DFT results

tetragonal Sc3ZrAg2 [No. 123]
functional: r²SCAN
width of hyperbolic range: 0.00 eV
mean interband ε2 from 800 to 2500 nm: 33

monoclinic TiVO4 [No. 5]
functional: r²SCAN+U shifted to the HSE06 gap
calculated onset above band gap: 0.16 eV
onset of direct absorption at 10 per μm: 2.59 eV
direct absorption at 589 nm: 0.86 per μm
efficiency of an ideal solar cell 0.5 μm thick by direct absorption: 19.2 %

tetragonal Rb3SF [No. 127]
functional: r²SCAN + SOC
r2SCAN gap with the coupling: 2.81 eV

monoclinic La2Y3Pd2 [No. 12]
functional: r²SCAN
volume: 29 Å³/atom

tetragonal Sc2Mg2Ag2AuIn [No. 115]
functional: r²SCAN
remark: metallic, and in good metals electrons carry most of the heat
bulk over shear modulus: 2.39
longitudinal sound speed: 4.21 km/s
transverse sound speed: 2.18 km/s
mean sound speed: 2.44 km/s
Debye temperature: 271 K
minimum lattice thermal conductivity: 0.66 W/(m K)

monoclinic Ag2O(SO4) [No. 12]
functional: HSE06
calculated band gap: 0.6 eV

triclinic C20H14O4 [No. 2]
functional: r²SCAN+rVV10
mean Bader basin volume (C): 9.5 Å³
mean Bader basin volume (H): 6.5 Å³
mean Bader basin volume (O): 16.4 Å³

hexagonal SrNb4O11 [No. 182]
functional: r²SCAN + SOC
r2SCAN gap with the coupling: 3.16 eV

tetragonal CaPd5Si [No. 123]
functional: r²SCAN
unscreened plasma energy of free electrons: 4.09 eV
least unscreened plasma energy over polarisations: 4.00 eV
lowest plasmon: 8.55 eV
interband onset: 0.31 eV
sunlight absorbed by an opaque piece: 46 %
daylight through a 10 nm film: 24 %

Mn5Co3 [Cmmm]
functional: r²SCAN
unscreened plasma energy of free electrons: 2.55 eV
least unscreened plasma energy over polarisations: 2.48 eV
lowest plasmon: 8.74 eV
sunlight absorbed by an opaque piece: 43 %
daylight through a 10 nm film: 21 %
width of hyperbolic range: 0.00 eV

ZrBrCl2 [Amm2]
functional: r²SCAN+rVV10
electron mass (along b): 1.3 m_e
electron mass (along c): 2.7 m_e
electron mass (along a): 6.1 m_e

trigonal TlInSiF6 [No. 156]
functional: r²SCAN
field gradient Vzz (Tl): 4.08 ×10²¹ V/m²
field gradient's asymmetry (Tl): 0.00
field gradient Vzz (In): 1.09 ×10²¹ V/m²
field gradient's asymmetry (In): 0.00
quadrupole coupling size (In): 20.3 MHz
highest NQR line (In): 3.38 MHz

tetragonal La2PdGa10 [No. 139]
functional: r²SCAN
shear modulus: 37.5 GPa
Young's modulus: 97.5 GPa
Poisson ratio: 0.30
density: 7.07 g/cm³
hydrostatic bulk modulus: 80.6 GPa
universal anisotropy index: 0.27

hexagonal La2ScMg6 [No. 191]
functional: r²SCAN
permittivity at 633 nm (ε1): -10
permittivity at 633 nm (ε2): 17

orthorhombic RbKFe4S6 [No. 38]
functional: r²SCAN
mean Bader basin volume (Rb): 27.9 Å³
mean Bader basin volume (K): 23.1 Å³
mean Bader basin volume (Fe): 11.7 Å³
mean Bader basin volume (S): 31.0 Å³

Na5EuNbP4 [Cc]
functional: r²SCAN
nearest neighbours (Nb–P): 2.38 Å
nearest neighbours (Na–P): 2.85 Å
nearest neighbours (Eu–P): 2.95 Å

monoclinic Ba3IrZn [No. 11]
functional: r²SCAN+rVV10
mean Bader charge (Ba): 0.91 e
mean Bader charge (Ir): -1.85 e
mean Bader charge (Zn): -0.86 e

rhombohedral La2Y3 [No. 166]
functional: r²SCAN
volume: 35 Å³/atom

tetragonal YPdCuGe2 [No. 119]
functional: r²SCAN
volume: 17 Å³/atom

monoclinic PbOs(PO4)2 [No. 12]
functional: r²SCAN
mean Bader basin volume (Pb): 22.0 Å³
mean Bader basin volume (Os): 11.7 Å³
mean Bader basin volume (P): 2.9 Å³
mean Bader basin volume (O): 14.7 Å³

Sr2Zn3Ga5 [P-4m2]
functional: r²SCAN
plasma frequency: 5.54 eV
rms Fermi velocity: 8.89 ×10⁵ m/s
resistivity times mean free path: 14.8 ×10⁻¹⁶ Ω m²
lowest plasma frequency: 4.03 eV
highest plasma frequency: 6.16 eV
resistivity times mean free path along best axis: 12.0 ×10⁻¹⁶ Ω m²

monoclinic CaGa2As2 [No. 10]
functional: r²SCAN
electron mass (along b): 0.17 m_e
electron mass (at 13° from the normal to the bc plane): 0.23 m_e
electron mass (at 13° from c): 0.39 m_e

Rh4Ir2Pt3 [C2/m]
functional: r²SCAN
electrons per atom (filled shells, Rh 4d): 8.2
band centre from the Fermi level (filled shells, Rh 4d): -3.05 eV
electrons per atom (filled shells, Ir 5d): 7.8
band centre from the Fermi level (filled shells, Ir 5d): -3.69 eV
electrons per atom (filled shells, Pt 5d): 8.8
band centre from the Fermi level (filled shells, Pt 5d): -4.06 eV

C13H10Cl2O3S [P-1]
functional: r²SCAN+rVV10
energy above hull: 261 meV/atom
cohesive energy: 4.96 eV/atom
density: 1.66 g/cm³

monoclinic Rb3ThPu2Se6 [No. 12]
functional: r²SCAN+rVV10
sizes of spin moments (with spin-orbit coupling, Pu): 4.95 μB
net spin moment (with spin-orbit coupling): 10.70 μB per formula unit

monoclinic V(SO4)2 (vanadium disulfate) [No. 12]
functional: r²SCAN+U+rVV10
magnetic moment: 0.1 μB/atom

cubic Co21Ge2B6 [No. 225]
functional: r²SCAN
field gradient Vzz (Ge): 0.00 ×10²¹ V/m²
field gradient Vzz (B): 0.38 ×10²¹ V/m²
field gradient's asymmetry (B): 0.00
quadrupole coupling size (B): 0.374 MHz
highest NQR line (B): 0.187 MHz

rhombohedral LaRu2PdGa4 [No. 166]
functional: r²SCAN
width of hyperbolic range: 0.00 eV
mean interband ε2 from 800 to 2500 nm: 31

tetragonal LaCuAsF [No. 129]
functional: r²SCAN
bulk modulus: 103 GPa

monoclinic Sc4Pd2In5 [No. 10]
functional: r²SCAN
absorption of a small sphere in water (400 to 700 nm): 18 μm²/μm³
absorption of a small sphere in water (700 to 1350 nm): 4.8 μm²/μm³

LaYAsSe [R3m]
functional: r²SCAN+rVV10
field gradient Vzz (As): 1.08 ×10²¹ V/m²
field gradient's asymmetry (As): 0.00
quadrupole coupling size (As): 8.13 MHz
highest NQR line (As): 4.07 MHz
field gradient Vzz (Se): -1.48 ×10²¹ V/m²
field gradient's asymmetry (Se): 0.00

monoclinic Ca2MnRuO6 [No. 12]
functional: r²SCAN+U
site moments (Mn): 3.24 μB
site moments (Ru): -1.45 μB